Computed values

According to r2SCAN+rVV10, Si(100)-(2×1), with one H on each dimer atom, after replacing 6.8 H per nm² by Br (1.18 nm² cell) (remark: this method missed its lab check on level shifts) has an E_HOMO of the slab (vs. vacuum level) of -5.92 eV and a conduction band edge position of the slab vs. vacuum of -4.67 eV.

According to HSE06//r2SCAN+rVV10, initially bare wurtzite ZnO(10-10) after O → 2 Br substitution of 4.5 O per nm² (surface unit cell of 1.34 nm²) (remark: a rebuilt layer, which a real surface needn't reach) has an E_HOMO of the slab (vs. vacuum level) of -6.99 eV and a conduction band edge position of the slab vs. vacuum of -4.81 eV.

According to r2SCAN+rVV10, the etch step *AlCl + *O + HF(g) + HF(g) → *AlCl-F + *O-H + HF(g) (HF splitting its H-F bond over AlCl and O, with a second HF as the proton's relay) on alpha-Al2O3 (0001) after chlorination, with 5.1 singly coordinated Cl and 5.1 bridging OH per nm² (1.37 nm² supercell) has a highest occupied level of the slab relative to the vacuum level before reaction of -8.77 eV, an E_LUMO − E_vac of the slab before reaction of -2.81 eV, a top of the slab's occupied states relative to vacuum at the end of the step, with any evolved gas removed of -8.73 eV and a lowest unoccupied energy level of the slab relative to vacuum after the reaction step and removal of any gaseous product of -2.90 eV.

According to r2SCAN+rVV10, the etch step (*O)3SiBr + HCl(g) → (*O)2SiBrCl + *OH (HCl breaking the Si-O back bond) on OH-terminated SiO2(101) (α-cristobalite, single silanols, 4.9 OH nm⁻²) (1.63 nm² supercell) has a highest occupied level of the slab relative to the vacuum level before reaction of -7.97 eV, an E_LUMO − E_vac of the slab before reaction of -1.59 eV and a change in outward dipole moment per cell from the initial surface to the transition state of -0.12 e Å.

According to r2SCAN+rVV10, the etch step (*Ge)(*GeH)(*Si)SiH + H(g) → (*GeH)(*Si)SiH2 + *Ge• (H• breaking the Si-Ge back bond, from the Si side) on H-covered Si0.5Ge0.5(100) surface (2×1, 1 H on each dimer atom) (at a site with one Si that starts bonded to H at 1.49, Si at 2.36, Ge at 2.40 and Ge at 2.45 Å, whose 2.40 Å bond breaks, 1.22 nm² cell) (remark: its k-points omit Γ, so the gap may be too wide; one random arrangement of the alloy) has a highest occupied level of the slab relative to the vacuum level before reaction of -5.06 eV and an E_LUMO − E_vac of the slab before reaction of -3.38 eV.

At the r2SCAN+rVV10 level, the etch step F2(g) → F (on the site's neighbour H) + F (on the site's own Si), with the surface's Si-H parted, which frees HF (the first reaction of F2 near the Si-C back bond of (*C)3SiH) on (0001)-oriented 4H-SiC in which every outermost silicon atom carries one hydrogen atom (0.98 nm² supercell) (remark: on the hexagonally stacked one of this polytype's two terraces) shows a highest occupied level of the slab relative to the vacuum level before reaction of -6.13 eV, an E_LUMO − E_vac of the slab before reaction of -3.29 eV and a change in outward dipole moment per cell from the initial surface to the adsorbed products of -0.38 e Å.

According to r2SCAN+rVV10, the reaction N-H* + GaMe3 → N-GaMe2* + CH4 (first ligand exchange) on AlN(10-10) with every surface Al capped by one NH2 and every surface N by one H (0.93 nm² surface cell) has a highest occupied level of the slab relative to the vacuum level before the reaction of -5.27 eV, a vacuum-referenced LUMO level of the slab prior to the reaction of -1.13 eV and a change in outward dipole moment per cell from the initial surface to the transition state of -0.44 e Å.

At the r2SCAN+rVV10 level, the etch step (*Ge)3GeF + HCl(g) → (*Ge)2GeClF + *GeH (HCl breaking the Ge-Ge back bond) on H-covered Ge(111) with one adatom bound to each topmost Ge (1.25 nm² supercell) (remark: its k-points omit Γ, so the gap may be too wide) shows a highest occupied level of the slab relative to the vacuum level before reaction of -4.99 eV and an E_LUMO − E_vac of the slab before reaction of -3.50 eV.

According to r2SCAN+rVV10, a neutral Ga atom on Al's site in H-covered AlN(0001)-2×2 with N adatoms (1.00 nm² cell) (remark: its k-points omit Γ, so the gap may be too wide) has a highest occupied level of the slab (with Ga in the third atomic layer, relative to vacuum) of -6.34 eV, a lowest unoccupied level of the slab (with Ga in the third atomic layer, relative to vacuum) of -2.12 eV, a highest occupied level of the slab (with Ga in the fifth atomic layer, relative to vacuum) of -6.34 eV and a lowest unoccupied level of the slab (with Ga in the fifth atomic layer, relative to vacuum) of -2.00 eV.

At the r2SCAN+rVV10 level, a full inhibitor layer of benzotriazole (bound by benzotriazole + NH2* → C6H4N3* + NH3) on amorphous Si3N4 surface with 4.3 NH2 nm⁻² and 4.3 NH nm⁻² (grafting density 3.4 molecules/nm², 1.16 nm² simulation cell) (remark: one patch of a glass that a learned potential made; the slab has a lower form) shows an absolute energy of the slab's highest occupied level (vs. vacuum) of -4.93 eV and an E_LUMO of the slab relative to E_vac of -2.27 eV.

At the HSE06//r2SCAN+rVV10 level, hydroxyl-terminated anatase TiO2(001) (4.7 μ1-OH nm⁻²) after HF adsorption at 4.7 nm⁻² (surface unit cell of 1.28 nm²) (remark: a rebuilt layer, which a real surface needn't reach) shows an E_HOMO of the slab (vs. vacuum level) of -8.23 eV and a conduction band edge position of the slab vs. vacuum of -4.40 eV.

According to r2SCAN+rVV10, a neutral Pb atom on Si's site in hydrogen-covered Si(001) (2×1 reconstruction, lateral strain −3.0%) (2.22 nm² surface cell) (remark: its k-points omit Γ, so the gap may be too wide) has a highest occupied level of the slab (with Pb in the third atomic layer (between the dimer rows), relative to vacuum) of -4.86 eV, a lowest unoccupied level of the slab (with Pb in the third atomic layer (between the dimer rows), relative to vacuum) of -3.74 eV, a highest occupied level of the slab (with Pb in the third atomic layer (under a dimer row), relative to vacuum) of -4.88 eV and a lowest unoccupied level of the slab (with Pb in the third atomic layer (under a dimer row), relative to vacuum) of -3.77 eV.

According to HSE06-D3(BJ)//r2SCAN+rVV10, amorphous ZrF4 (1.39 nm² cell) (remark: one site of one small amorphous model) has an E_HOMO of the slab (vs. vacuum level) of -11.84 eV and a conduction band edge position of the slab vs. vacuum of -4.78 eV.

According to r2SCAN+rVV10, a-HfO2 surface, F surface density 6.7 nm⁻² (surface unit cell of 1.19 nm²) (remark: one patch of a glass that a learned potential made; the surface is metastable, as it has a lower form) has an E_HOMO of the slab (vs. vacuum level) of -7.09 eV and a conduction band edge position of the slab vs. vacuum of -2.74 eV.

At the r2SCAN+rVV10 level, an inhibitor layer of butanal (bound by butanal → C4H8O*) on amorphous MoO3 with an OH density of 4.1 nm⁻², as a model of native Mo oxide (grafting density 0.7 molecules/nm², 1.46 nm² simulation cell) (remark: one patch of a glass that a learned potential made; some protons have moved; this layer may not form) shows an absolute energy of the slab's highest occupied level (vs. vacuum) of -7.79 eV and an E_LUMO of the slab relative to E_vac of -5.54 eV.

At the r2SCAN+rVV10 level, a clean Sc2O3(111) slab with the bixbyite structure (surface unit cell of 1.67 nm²) shows an E_HOMO of the slab (vs. vacuum level) of -6.40 eV and a conduction band edge position of the slab vs. vacuum of -2.27 eV.

According to r2SCAN+rVV10, a neutral P atom on C's site in H-terminated 4H-SiC(000-1) (0.98 nm² surface cell) (remark: its k-points omit Γ, so the gap may be too wide) has a highest occupied level of the slab (with P in the top atomic layer, relative to vacuum) of -3.17 eV, a lowest unoccupied level of the slab (with P in the top atomic layer, relative to vacuum) of -1.87 eV, a highest occupied level of the slab (with P in the top atomic layer, without that site's H, relative to vacuum) of -4.48 eV and a lowest unoccupied level of the slab (with P in the top atomic layer, without that site's H, relative to vacuum) of -1.37 eV.

At the r2SCAN+rVV10 level, an inhibitor layer of ethanol (bound by EtOH + OH* → C2H5O* + H2O) on hydroxylated m-ZrO2(-111) with 4.5 bridging OH/nm² (grafting density 0.8 molecules/nm², 1.33 nm² simulation cell) shows an absolute energy of the slab's highest occupied level (vs. vacuum) of -6.35 eV and an E_LUMO of the slab relative to E_vac of -1.93 eV.